compound; space group; system; functional; remark; energy of formation [eV]
orthorhombic ZnBiInS4; Imma, No. 74; neutral indium vacancy, 28-atom cell, from the pure elements; r2SCAN; -; 4.52
Ga4Al3N3P4; Cm; neutral N vacancy (next to 1 Al and 3 Ga), 42-atom cell, from the pure elements; BEEF-vdW; doubtful: it includes the strain energy of another functional's geometry; 2.65
rhombohedral Ti3Nb2Al2; R-3m, No. 166; neutral niobium-on-titanium antisite (next to 6 Al, 2 Nb and 6 Ti), 28-atom cell, from the pure elements; PBEsol; -; 0.23
orthorhombic Nb2RuPd5; Pbam, No. 55; neutral palladium vacancy (site 2 of 3), 32-atom cell, from the pure elements; PBEsol; -; 2.34
trigonal CdZn2S2Te; P3m1, No. 156; neutral zinc-on-cadmium antisite, 24-atom cell, from the pure elements; r2SCAN+D4; -; -0.27
SrTiF5; C2/c; neutral Ti-on-Sr antisite, 28-atom cell, from the pure elements; PBEsol; -; 4.11
AsP3; R3; neutral As-on-P antisite, 36-atom cell, As-rich; SCAN+rVV10; doubtful: it includes the strain energy of another functional's geometry; 0.10
tetragonal La2Cu3GaGe4; P-4m2, No. 115; neutral copper-on-germanium antisite (site 1 of 3), 30-atom cell, from the pure elements; HSE06; doubtful: it includes the strain energy of another functional's geometry; 0.56
tetragonal Ag3CuIn8; P422, No. 89; neutral copper-on-silver antisite (site 1 of 3), 24-atom cell, from the pure elements; r2SCAN; -; 0.02
orthorhombic SrAl2S4; Cccm, No. 66; neutral strontium vacancy, 28-atom cell, from the pure elements; SOGGA; doubtful: it includes the strain energy of another functional's geometry; 7.95
YAuSi; P63/mmc; neutral Au-on-Si antisite, 24-atom cell, from the pure elements; PBEsol; -; 0.84
monoclinic Ag3TeS3; P21/m, No. 11; neutral sulfur vacancy (site 1 of 3), 28-atom cell, from the pure elements; mBEEF; doubtful: it includes the strain energy of another functional's geometry; 0.17
orthorhombic In4Al3As4Sb3; Imm2, No. 44; neutral arsenic vacancy (site 4 of 4), 28-atom cell, from the pure elements; PBEsol; -; 2.41
monoclinic Ag3Cu2Al5; Cm, No. 8; neutral aluminum vacancy (next to 4 Ag, 6 Al and 2 Cu), 30-atom cell, from the pure elements; PET-OMAD-S (machine-learned potential); -; 0.53
tetragonal TiWRu3Co3; P-4m2, No. 115; neutral ruthenium-on-titanium antisite, 32-atom cell, from the pure elements; HSE06; doubtful: it includes the strain energy of another functional's geometry; 2.06
rhombohedral Mg3Ga2O6; R3m, No. 160; neutral oxygen vacancy (site 3 of 6), 33-atom cell, from the pure elements; r2SCAN+D4; -; 4.38
orthorhombic SrScAgSSe2; Cmcm, No. 63; neutral interstitial lithium atom, 36-atom cell, from the pure elements; r2SCAN; -; -0.01
tetragonal Sc8SnSb5; I-4, No. 82; neutral interstitial nitrogen atom, 28-atom cell, from the pure elements; PBEsol; -; -0.55
triclinic SiGe3N4O2; P1, No. 1; neutral nitrogen vacancy (site 4 of 4), 30-atom cell, from the pure elements; HSE06; doubtful: it includes the strain energy of another functional's geometry; 4.09
Y3PtAl3Si2; P-62m; neutral Y interstitial, 27-atom cell, from the pure elements; optB88-vdW; doubtful: it includes the strain energy of another functional's geometry; 5.88
rhombohedral Y3HfNi8; R3m, No. 160; neutral yttrium vacancy (next to 3 Hf, 12 Ni and 1 Y), 36-atom cell, from the pure elements; MACE-MPA-0 (machine-learned potential); -; 0.38
tetragonal ZrGaAl2; I4/mmm, No. 139; neutral aluminum-on-zirconium antisite, 36-atom cell, from the pure elements; r2SCAN; -; 3.15
Sc5AsTe5; C2/m; neutral Te-on-Sc antisite (site 1 of 3), 33-atom cell, from the pure elements; HSE06; doubtful: it includes the strain energy of another functional's geometry; 3.09
TiAuIn2; P4/mmm; neutral Ti vacancy, 32-atom cell, from the pure elements; r2SCAN+SOC; -; 0.79